| compound | symmetry | system | theory | V/N [Å^3/atom] |
|---|---|---|---|---|
| InGa6As7 | No. 160 | pressurized to 4 GPa | MACE-MPA-0 (machine-learned potential) | 23.1 |